formula	space group	system	functional	remark	result
free-standing (010) slab of nonpolar orthorhombic (Pbcn) Hf0.5Zr0.5O2 with 6 cation layers	-	bare slab with cations ordered in alternating Hf and Zr planes, Miller indices for a 4.9 × 5.7 × 5.2 Å cell	LDA on r2SCAN+rVV10 geometries	not checked against measurements	surface energy (mean of both faces) 1.53 J/m²; energy relative to the bulk monoclinic (P21/c) phase 603.7 meV per cation; energy of the crystal that it was cut from relative to the bulk monoclinic (P21/c) phase 194.4 meV per cation; magnitude of the difference between its faces' vacuum levels 0.28 eV
free-standing HfO2 slab (parent phase: cubic Fm-3m, orientation: (110), cation layers: 12)	-	adsorbate-free, no symmetry breaking allowed	one-shot HSE06 on r2SCAN+rVV10 orbitals and geometries	not checked against measurements; keeps its phase only while its symmetry is held	surface energy (mean of both faces) 1.51 J/m²; energy relative to the bulk monoclinic (P21/c) phase 520.3 meV per cation
a free-standing (110) film of 6 cation layers cut from tetragonal (P42/nmc) ZrO2	-	indexed on a 3.6 × 3.6 × 5.2 Å cell, with 2 × (O replaced by 2 F) on each face per 26 Å² cell	LDA on r2SCAN+rVV10 geometries	not checked against measurements; it may have no barrier to the lower form; only metastable	surface energy (mean of both faces, relative to the crystal and free HF and H2O at 0 K) -1.38 J/m²; energy relative to the bulk monoclinic (P21/c) phase and free HF and H2O at 0 K -325.8 meV per cation; energy change from the bare film (per O replaced by 2 F, taking up HF and giving off H2O, negative if favorable) -2.918 eV; magnitude of the difference between its faces' vacuum levels 0.11 eV
free-standing (10-10) film of 4 cation layers cut from hexagonal (P-3m1) La2O3	-	indices in the a, b, c = 3.9, 3.9, 6.1 Å setting, adsorbate-free	r2SCAN+rVV10	not checked against measurements; it may have no barrier to the lower form; only metastable	surface energy (mean of both faces) 1.65 J/m²; energy relative to the bulk hexagonal (P-3m1) phase 612.8 meV per cation; energy above the lowest structure found for this film 41 meV per cation; magnitude of the difference between its faces' vacuum levels 0.03 eV
a free-standing (11-20) film of 10 cation layers cut from wurtzite (P63mc) ZnO	-	with 1 HCl taken up on each face per 29 Å² cell	LDA on r2SCAN+rVV10 geometries	not checked against measurements	surface energy (mean of both faces, relative to the crystal and free HCl at 0 K) 0.08 J/m²; energy relative to the bulk wurtzite (P63mc) phase and free HCl at 0 K 15.1 meV per cation; energy change from the bare film (per HCl taken up, negative if favorable) -2.062 eV
HfSi (101) surface	Pnma, No. 62	outer planes as cut: Si/Hf/Hf/Hf at depths of 0.0/0.1/1.1/1.5 Å, axes: 6.9 × 3.8 × 5.2 Å	rev-vdW-DF2	not checked against measurements	surface energy (at mid-range chemical potentials) 2.75 J/m²; surface energy (Si-poor limit) 2.56 J/m²; surface energy (Si-rich limit) 2.94 J/m²